DFT results

Crystal & System & Method & Volume per cation site [Å³] \\
\hline
sphalerite-type Zn$_{0.67}$Mg$_{0.33}$O with Y occupying 12.5% of the cation sublattice and compensating vacancies occupying 6.25% of it & stress-free, one quasi-random Zn23Mg16Y6O48 cell & r2SCAN+rVV10 & 24.05 \\